Calculated properties

With harmonic transition-state theory on optB88-vdW//rev-vdW-DF2, we obtain for the reaction Mo(CH2CHCH2)Cp(CO)2* → Mo(CH2CHCH)Cp(CO)2* + H* on Mo(110) precovered with 4.6 H per nm² (1.75 nm² cell) (remark: the same calculation in rev-vdW-DF2 missed its lab check on clean surfaces' barriers; may be too fast, as any rise to the separated fragments isn't counted) a log10 γ (reaction probability per gas-phase collision with the surface, no blocking by the layer, 300 °C) of 0.0.

With harmonic transition-state theory on RPBE//rev-vdW-DF2, we obtain for the reaction Ru(C6H6)(chd)* → Ru(chd)* + C6H6* on Ru(0001) precovered with 5.0 O per nm² (1.59 nm² cell, chd: 1,3-cyclohexadiene) (remark: any barrier to entering the layer is left out; DFT didn't follow the whole path; the saddle is mainly another motion than the bond's breaking; may be too fast, as any rise to the separated fragments isn't counted) a log10 γ (reaction probability per gas-phase collision with the surface, no blocking by the layer, 300 °C) of -24.3.